Calculated properties

## Si(110), with one H on each top Si atom, then modified (added HCl: 0.8 per nm²), recoil ejection of SiH2 from the surface, kick along the outward normal to the group SiH2 as a whole, which has 2 Si-Si bonds to the surface and whose Si lies 1.36 Å below the highest atom, 1.25 nm² cell at 0 K
r2SCAN results
remark: Bader's method divides the host's own bonds unreliably
Bader charge of the kicked Si (before the kick): 1.34 e
mean Bader charge of the Si bonded to it (before the kick): 0.58 e